Computed values

ordered Hf₀.₇₅Zr₀.₂₅O₂ [Amm2, orthorhombic], (010)-plane biaxial strain: +1.5%; GGA-PBEsol; energy difference ΔE with respect to the unstrained lattice 4.147 meV atom⁻¹; average of the two in-plane principal stresses (tension taken as positive) 4.253 GPa
ordered Sn₀.₅Ge₀.₅O₂ [Cmmm, orthorhombic], ε_[100] = +4.5%, uniaxial; rigid-ion Morse (force field); energy difference ΔE with respect to the unstrained lattice 22.66 meV atom⁻¹; uniaxial stress (+ tensile, − compressive) 14.59 GPa
In₄AlGaAs₄Sb₂ [P3m1, trigonal], ε_[11̄00] = -1.6%, uniaxial; GGA-PBEsol; energy difference ΔE with respect to the unstrained lattice 1.414 meV atom⁻¹; uniaxial stress (+ tensile, − compressive) -1.079 GPa
delta′-dititanium nitride, (001)-plane biaxial strain: +0.75%; PET-MAD-S 1.6 (machine-learned potential); energy difference ΔE with respect to the unstrained lattice 1.726 meV atom⁻¹; average of the two in-plane principal stresses (tension taken as positive) 2.889 GPa
ordered Ge₀.₅Si₀.₅O₂ [Cmmm, orthorhombic], uniaxial [100] strain of +2.4%, laterally clamped; r²SCAN; energy difference ΔE with respect to the unstrained lattice 8.504 meV atom⁻¹; uniaxial stress (+ tensile, − compressive) 12.81 GPa
Zr₂TiGeO₈ [Cm, monoclinic], (010)-plane biaxial strain: -3.6%; rigid-ion Morse (force field) (remark: doubtful: it relaxed to a cell whose proportions differ from the given one's by over 8%); energy difference ΔE with respect to the unstrained lattice 52.96 meV atom⁻¹; average of the two in-plane principal stresses (tension taken as positive) -19.91 GPa
PbSiGe₂ [P3m1, trigonal], uniaxial [11̄00] strain of -2.4%, laterally clamped; GGA-PBEsol; energy difference ΔE with respect to the unstrained lattice 5.182 meV atom⁻¹; uniaxial stress (+ tensile, − compressive) -2.473 GPa
VNbS₄, nanosheet, ε_biax = +1% in plane; GGA-PBEsol (remark: doubtful); energy difference ΔE with respect to the unstrained lattice -2.099 meV atom⁻¹; mean normal membrane stress (tension positive) 0.987 N/m
In₂Ga₅P₇ [R3m, rhombohedral], ε_[11̄00] = +4.5%, uniaxial; GFN1-xTB (tight binding); energy difference ΔE with respect to the unstrained lattice 13.31 meV atom⁻¹; uniaxial stress (+ tensile, − compressive) 4.082 GPa
cubic barium titanate [Pm3̄m, cubic], +3.6% [001]/[110] shear strain; WC; energy difference ΔE with respect to the unstrained lattice 6.495 meV atom⁻¹; σ_shear 4.574 GPa
wurtzite AlN [P63mc], -0.75% biaxial strain in the (0001) plane; MEAM (force field); energy difference ΔE with respect to the unstrained lattice 1.329 meV atom⁻¹; average of the two in-plane principal stresses (tension taken as positive) -2.764 GPa
defect chalcopyrite cadmium gallium telluride [I4̄, tetragonal], (100)-plane biaxial strain: +1%; PET-OMAD-S+D3(BJ) (machine-learned potential); energy difference ΔE with respect to the unstrained lattice 1.002 meV atom⁻¹; average of the two in-plane principal stresses (tension taken as positive) 0.527 GPa
YSc₃O₆ [R3, rhombohedral], ε_[0001] = +0.8%, uniaxial; SevenNet-0+D3(BJ) (machine-learned potential); energy difference ΔE with respect to the unstrained lattice 0.381 meV atom⁻¹; uniaxial stress (+ tensile, − compressive) 1.164 GPa
Pt₄S₃Se₄Te [Pm, monoclinic], (001)-plane biaxial strain: +1%; rev-vdW-DF2; energy difference ΔE with respect to the unstrained lattice 1.131 meV atom⁻¹; average of the two in-plane principal stresses (tension taken as positive) 0.884 GPa
CdZnSSe [P3m1, trigonal], +1% biaxial strain in (0001), no Poisson relaxation; GGA-PBEsol; energy difference ΔE with respect to the unstrained lattice 2.018 meV atom⁻¹; average of the two in-plane principal stresses (tension taken as positive) 1.327 GPa
NbTi₃O₈ [C2/m, monoclinic], ε_[100] = -2.4%, uniaxial; MACE-MPA-0 (machine-learned potential); energy difference ΔE with respect to the unstrained lattice 2.312 meV atom⁻¹; uniaxial stress (+ tensile, − compressive) -2.689 GPa